* 3R-copper(I) aluminate, -1% uniaxial deformation along [0001]: DFT-PBEsol min. optical phonon freq. at Γ (imag. as negative) 150.9 1/cm, isotropic average of the lattice thermal conductivity tensor at 300 K 60.59 W/(m·K), lattice thermal conductivity perpendicular to the c axis at 300 K 55.02 W/(m·K), c-axis component of the lattice thermal conductivity tensor at 300 K 71.74 W/(m·K), orientation-averaged phonon thermal conductivity at 300 K for isotopically pure material 61.49 W/(m·K); vs experiment: unstrained CuAlO2 (delafossite, R-3m): thermal conductivity = 3.5 W/(m K) (298 K), thermal conductivity = 3.5 W/(m K) (298 K, bulk material)